Simulation summary

NbHfN2 (space group P-6m2), uniaxially strained by +1% along [11-20]
functional: DFT (PBEsol)
calculated band gap: 0.0 eV

TiO2 (space group P42/mnm), with the lattice vectors of SnO2
functional: GW (G0W0@PBE)
calculated smallest direct gap: 2.702 eV
experiment: unstrained TiO2 (rutile, P42/mnm): smallest direct gap = 3.2 eV

Al5Ni4Co (space group P4/mmm), uniaxially strained by -0.5% along [100]
functional: DFT (PBEsol)
length of lattice vector c: 14.41 Å
crystal density: 6.126 g/cm3
mean NN distance: 2.468 Å
smallest first-neighbour distance of aluminum: 2.458 Å
longest Al–neighbour distance in the first coordination sphere: 2.477 Å
average Poisson strain: 0.179 %

Sc2InBN4 (space group Cm), ε_biax = -0.75% in the (010) plane
functional: DFT (PBEsol)
a-axis lattice constant: 11.31 Å
b-axis lattice constant: 3.469 Å
length of lattice vector c: 5.694 Å
crystal density: 4.592 g/cm3
mean NN distance: 1.830 Å
smallest first-neighbour distance of scandium: 2.016 Å

SnSiO4 (space group P2), +2% uniaxial strain along [010]
functional: DFT (r2SCAN)
calculated smallest direct gap: 2.883 eV

WP (space group P-6m2)
functional: DFT (PBEsol)
density of electronic states g(E) within roughly 0.2 eV on either side of the Fermi level: 0.381 states/eV per atom
mean carrier speed at the Fermi energy: 6.844 10⁵ m/s

MgCoO2 (space group R-3m)
functional: DFT (PBE)
formation energy from the elements: -1.7 eV per atom

CaSrTi2O6 (space group Pmm2), +0.75% uniaxial strain along [100]
functional: rigid-ion Morse (force field)
remark: doubtful
average volume per atom: 12 Å³ per atom

NiCoSi2 (space group Pmc21), ε_biax = -2.4% in the (001) plane
functional: PET-OMat-S (machine-learned potential)
average volume per atom: 12 Å³ per atom

CuAu-ordered Ga0.5Al0.5N, ε_biax = +2% in the (001) plane
functional: DFT (PBE)
E(ε) − E(0): 6.790 meV per atom
half-trace of the in-plane stress tensor (compression negative): 4.870 GPa

Ga6P5As (space group C222)
functional: GFN1-xTB (tight binding)
lowest optical-branch frequency at the BZ center (negative for an imaginary mode): 77.79 cm⁻¹

Cd5S3Se2 (space group R-3m)
functional: WC
average volume per atom: 21 Å³ per atom